Calculated properties

formula & space group & system & theory & calculated smallest direct gap [eV] \\
\hline
zinc silicon nitride (ZnSiN$_2$) & P3m1 & -0.75% biaxial strain in the (0001) plane & GGA-PBEsol & 0.774 \\
Bi1 Li1 O6 Sn2 & P4/mmm & - & HSE06@PBE & 4.251 \\